DFT results

crystal  space group  system  method  remark  result  experiment
cubic Ga4 N1 P3  P$\bar{4}$3m, #215  -  DFT-PBE  doubtful  near-Fermi-level density of states (DOS, window half-width ≈ 0.4 eV) 0.038 states/eV per atom  -
rhombohedral Ni1 Si4 Ti1  R$\bar{3}$m, #166  neutral vacant Ti site, 24-atom supercell, referenced to the pure elements  MACE-MPA-0 (machine-learned potential)  -  E$_{form}$ 2.51 eV  -
Fe4AsP  P4mm  Ge substituting for As, 1 in 4  MACE-MPA-0 (machine-learned potential)  not the ground state  substitutional energy 0.19 eV  -
monoclinic N1 Nb1 O1  C2/m, #12  -  DFT-PBE  -  average bond length from Nb to its 6 closest atoms 2.076 angstrom  -
trigonal La1 Lu1 O3  P3m1, #156  (11$\bar{2}$0) surface plane, 3.8 Å thick  LAK  -  E$_{vac}$ − E$_{CBM}$ 1.57 eV  -
Al2 Ga4 S3 Se3  -  two-dimensional structure  RPBE  doubtful  E$_{vac}$ − E$_{CBM}$ 3.58 eV  -
rhombohedral C1 Mo3 P2  R32, #155  (10$\bar{1}$0) surface plane, 7.8 Å thick  DFT-r2SCAN  -  near-Fermi-level density of states (DOS, window half-width ≈ 0.2 eV) 0.548 states/eV per atom  -
orthorhombic Co1 Ni1 Si2  Pmm2, #25  (110) surface plane, 6.5 Å thick  DFT (LDA)  -  magnetic moment 0.00 μB/atom  -
α-Al$_2$O$_3$  R$\bar{3}$c, #167  (0001) surface plane, 4.4 Å thick  DFT-r2SCAN  -  E$_{vac}$ − E$_{CBM}$ 1.81 eV  Al2O3 (amorphous): electron affinity = 3 eV
Al2Ni  P-3m1  neutral H interstitial, 27-atom cell, Ni-rich  RPBE  doubtful: it includes the strain energy of another functional's geometry  E$_{form}$ 0.58 eV  -
trigonal Al3 Ga1 N3 P1  P3m1, #156  Zn replacing Al (site 3 of 3), doped with 16.7% zinc  DFT-PBEsol  -  near-Fermi-level density of states (DOS, window half-width ≈ 0.4 eV) 0.091 states/eV per atom  -
diamond (C)  -  (110) surface plane, 10.1-Å-thick slab passivated with hydrogen  DFT-PBEsol  -  E$_{vac}$ − E$_{CBM}$ 0.96 eV  -
zinc-blende Si$_{0.5}$Ge$_{0.5}$  F$\bar{4}$3m, #216  (110) surface plane, 21.5-Å-thick slab passivated with hydrogen  DFT-PBEsol  -  slab thickness between the outermost non-H nuclei 19.58 angstrom; closest contact distance among atoms other than hydrogen 2.389 angstrom  -
Cr2 S1 Se1 Te4 V1  -  two-dimensional structure  DFT-PBEsol  not the ground state  near-Fermi-level density of states (DOS, window half-width ≈ 0.4 eV) 0.648 states/eV per atom; spin polarization near the Fermi level 1.43 %; maximum local spin moment 2.239 μ_B; ΔE$_{mix}$ vs. isostructural 2D VCr$_2$Se$_2$Te$_4$ and 2D VCr$_2$S$_2$Te$_4$ 9.984 meV/atom  -
monoclinic Li1 S4 Sc1 Ta1  P2/m, #10  -  SCAN  -  near-Fermi-level density of states (DOS, window half-width ≈ 0.4 eV) 0.255 states/eV per atom  -
trigonal Al1 As3 In2  P3m1, #156  (11$\bar{2}$0) surface plane, 4.3 Å thick  MACE-MPA-0 (machine-learned potential)  -  γ$_{surf}$ 0.43 J/m^2  -
tetragonal As1 Nb1 Si1  P4/nmm, #129  (100) surface plane, 6.9 Å thick  r²SCAN+D3(BJ)-ATM  -  work function φ 4.46 eV  -
monoclinic Hf1 S3 Se1 Sn1  Cm, #8  two-dimensional structure, 1L  PBE+D3(BJ)  doubtful  E$_{vac}$ − E$_{CBM}$ 6.10 eV  -
monoclinic S1 Se1 W1  Pm, #6  neutral vacant Se site (site 3 of 4), 24-site supercell  r²SCAN+D3(BJ)  -  average displacement of first-nearest-neighbor atoms away from the defect site -0.073 angstrom; largest atomic shift in the host crystal 0.092 angstrom  -
cuprite Cu$_2$O  -  Mg replacing Cu, 1 of 16 replaced  DFT-PBEsol  -  substitutional energy -1.51 eV  -
HfSTe  P3m1  sheet, 3 layers  r²SCAN+rVV10+SOC  doubtful  work function φ 4.84 eV  -
hexagonal Sc2 V1  P$\bar{6}$m2, #187  (11$\bar{2}$0) surface plane, 9.4 Å thick  DFT-PBEsol  -  work function φ 3.78 eV  -
orthorhombic ordered Hf$_{0.5}$Zr$_{0.5}$C  Pmmn, #59  neutral vacant C site (next to 2 Hf and 4 Zr), 32-atom supercell, referenced to the pure elements  PET-MAD-S 1.6 (machine-learned potential)  -  E$_{form}$ 1.14 eV  -
B27 TiSi  -  (001) surface plane, 12.4 Å thick  PET-OMat-S (machine-learned potential)  -  γ$_{surf}$ 2.31 J/m^2  -